compound  symmetry  case  experiment  functional  remark  specific surface energy [J/m^2]
YSc2AlN4  Cm  (010) surface, 4.7 Å film  -  revPBE  doubtful: it includes the strain energy of another functional's geometry  2.64
alpha-cristobalite GeO$_{2}$  P4$_{1}$2$_{1}$2  (001) face, slab thickness = 5.5 Å  -  PET-OMAD-S+D3(BJ) (machine-learned potential)  -  1.74
tetragonal KGaF$_{4}$  I$\bar{4}$m2  (100) face, slab thickness = 7.4 Å  -  DFT (LDA)  doubtful: it includes the strain energy of another functional's geometry  0.12
C49 ZrSi$_{2}$  -  (110) face, slab thickness = 10.7 Å  -  DFT (PBEsol)  -  2.05
orthorhombic Au$_{2}$S$_{3}$  Fdd2  (010) face, slab thickness = 10.6 Å  -  PBE+D4  doubtful: it includes the strain energy of another functional's geometry  0.72
baddeleyite-type TiO2  P21/c  (001) surface, 4.9 Å film  TiO2 (rutile, P42/mnm): mean surface energy 2.2 J/m² (calorimetry)  DFT (PBEsol)  doubtful: the reference from which the result counts may be unsound  0.81
orthorhombic ordered Sc$_{0.25}$In$_{0.25}$Al$_{0.5}$N  Imma  (110) face, slab thickness = 6.5 Å  -  DFT (PBEsol)  -  1.09
tetragonal TlGaSe$_{2}$  I4/mcm  (100) face, slab thickness = 7.8 Å  -  DFT (PBEsol)  doubtful: it includes the strain energy of another functional's geometry  0.24
orthorhombic TiVSi$_{4}$  F222  (110) face, slab thickness = 4.1 Å  -  MACE-MPA-0 (machine-learned potential)  -  1.81
vacancy-ordered double perovskite Cs$_{2}$PbCl$_{6}$  -  (111) face, slab thickness = 18.8 Å  -  PET-MAD-S 1.6 (machine-learned potential)  -  0.09
orthorhombic KMnFeAs$_{2}$  Cmme  (110) face, slab thickness = 4.9 Å  -  PET-OMat-S (machine-learned potential)  -  0.79
TiMoP2  Imm2  (010) surface, 9.9 Å film  -  SevenNet-l3i5 (machine-learned potential)  -  2.05
CoPt2Ni  Pmmm  (110) surface, 6.4 Å film  -  DFT (PBEsol)  -  2.06
cubic CoCu$_{2}$  Fm$\bar{3}$m  (311) face, slab thickness = 6.6 Å  -  MEAM (force field)  -  -0.02
WC-type NbN  -  (11$\bar{2}$0) face, slab thickness = 4.4 Å  -  PBE+SOC  doubtful: it includes the strain energy of another functional's geometry  3.03
alpha-MoSi2  I4/mmm  (110) surface, 11.4 Å film  -  PET-OMat-S (machine-learned potential)  -  1.96